Calculations on AlAcLi₂Se₃S (space group Cm) with r2SCAN yield a mean electronic relative permittivity of 5.423 and a long-wavelength refractive index (mean over directions) of 2.329.
Calculations on ZnSnSe₂ (space group R3m) with EV93 (remark: doubtful) yield a mean electronic relative permittivity of 7.885 and a long-wavelength refractive index (mean over directions) of 2.808.
Calculations on ordered Al₁.₅Ga₀.₅S₃ (space group P1) with PBEsol yield a mean electronic relative permittivity of 5.428 and a long-wavelength refractive index (mean over directions) of 2.330.
With r2SCAN, we obtain for AlGa4N3O3 (space group Pmm2) a mean electronic relative permittivity of 4.074 and a long-wavelength refractive index (mean over directions) of 2.018.
With r2SCAN, we obtain for tristrontium silicate (space group I4/mcm) a mean electronic relative permittivity of 3.262, a long-wavelength refractive index (mean over directions) of 1.806 and a birefringence (extraordinary less ordinary index) of -0.002. Experiment gives Sr3SiO5 (P4/ncc) a refractive index of 1.785 (at 589 nm, least principal value).
With r²SCAN+D3(BJ), we obtain for CaMgZnWO6 (space group R3) a mean electronic relative permittivity of 4.285, a long-wavelength refractive index (mean over directions) of 2.070 and a birefringence (extraordinary less ordinary index) of 0.038.
Calculations on CuNa₂RbS₂ (space group I4/mmm) with PBEsol yield a mean electronic relative permittivity of 3.692, a long-wavelength refractive index (mean over directions) of 1.921 and a birefringence (extraordinary less ordinary index) of 0.207.
Calculations on AgLu₃O₆ (space group P2/m) with r2SCAN (remark: doubtful) yield a mean electronic relative permittivity of 5.441 and a long-wavelength refractive index (mean over directions) of 2.333.
Calculations on TlCs₄Br₅ (space group I4) (ε_biax = -0.5% in the (001) plane) with HLE16 yield a mean electronic relative permittivity of 2.271, a long-wavelength refractive index (mean over directions) of 1.507 and a birefringence (extraordinary less ordinary index) of -0.010.
With PBEsol, we obtain for Au₃Ag₃Fr₂S₄ (space group P1̄) a mean electronic relative permittivity of 5.471 and a long-wavelength refractive index (mean over directions) of 2.339.
With PBEsol, we obtain for Sr2ScO3Cl (space group P4/nmm) (+3% uniaxial strain along [110]) a mean electronic relative permittivity of 3.902 and a long-wavelength refractive index (mean over directions) of 1.975.
Calculations on chalcopyrite copper aluminum diselenide (ε_biax = +1% in the (100) plane) with PBEsol (remark: doubtful) yield a mean electronic relative permittivity of 8.414 and a long-wavelength refractive index (mean over directions) of 2.901. As measured, unstrained CuAlSe2 (I-42d) has an electronic permittivity of 6.3 (298 K, from refractive index squared). As measured, unstrained CuAlSe2 (chalcopyrite, I-42d) has a refractive index of 2.6.